DFT results

| Compound | Functional | V/N [Å³/atom] |
|---|---|---|
| velikite (Cu$_{2}$HgSnS$_{4}$) | r2SCAN | 21 |